Calculated properties

Calculations on tetragonal In₄PAs₂Sb (space group P-42m, #111) with LDA yield a theoretical energy separation between the highest filled and lowest empty states of 0.043 eV.
Calculations on substitutional selenium on the phosphorus site (Se_P) in monoclinic In₅P₂AsSb₂ (space group Cm, #8) (sublattice concentration 1/6) with HSE06 yield a theoretical energy separation between the highest filled and lowest empty states of 0.000 eV.
Calculations on substitutional arsenic on the magnesium site (As_Mg) in chalcopyrite MgGeP₂ (sublattice concentration 1/8) with PBEsol yield a theoretical energy separation between the highest filled and lowest empty states of 0.000 eV.
Calculations on substitutional selenium on the gallium site (Se_Ga) in zinc-blende GaP (space group F-43m, #216) (6.25% Se-doped) with HSE06 yield a theoretical energy separation between the highest filled and lowest empty states of 0.639 eV, a total magnetic moment per cell of 1 Bohr magnetons and a largest single-site spin moment (m_max) of 0.321 Bohr magnetons.
Calculations on substitutional gallium on the copper site (Ga_Cu) in chalcopyrite CuInS₂ (space group I-42d, #122) (sublattice concentration 1/8) with LDA yield a theoretical energy separation between the highest filled and lowest empty states of 0.000 eV.
Calculations on neutral antisite gallium on the antimony sublattice (Ga_Sb) (site 5 of 5) in monoclinic Ga₄AlSb₅ (space group Cm, #8) (30 atoms per supercell) with PBEsol yield a theoretical energy separation between the highest filled and lowest empty states of 0.000 eV.
With r2SCAN, we obtain for Mg substituting for Nb in LiNbO2 (space group P63/mmc) (1 in 8) (remark: doubtful: the moment doesn't fit the electron count, so bands are partly filled on this k-mesh) a theoretical energy separation between the highest filled and lowest empty states of 0.000 eV.
With HSE06, we obtain for a neutral Bi interstitial in FeBi2F8 (space group C2/m) (33-atom cell) a theoretical energy separation between the highest filled and lowest empty states of 1.146 eV, a total magnetic moment per cell of 13 Bohr magnetons and a largest single-site spin moment (m_max) of 3.623 Bohr magnetons.
With HSE06, we obtain for substitutional yttrium on the tungsten site (Y_W) in monoclinic wolframite-type CuWO₄ (sublattice concentration 1/4) (remark: not the ground state) a theoretical energy separation between the highest filled and lowest empty states of 1.215 eV, a total magnetic moment per cell of 3 Bohr magnetons and a largest single-site spin moment (m_max) of 1.127 Bohr magnetons.
Calculations on triclinic In₂AsSb (space group P1, #1) with HSE06 yield a theoretical energy separation between the highest filled and lowest empty states of 0.113 eV.
Calculations on a neutral As interstitial in HfAsO4F (space group C2/m) (28-atom cell) with r²SCAN+D3(BJ) yield a theoretical energy separation between the highest filled and lowest empty states of 1.160 eV.
Calculations on Bi substituting for Pb in NaHgPbSb (space group F-43m) (25% Bi) with HSE06 yield a theoretical energy separation between the highest filled and lowest empty states of 0.000 eV.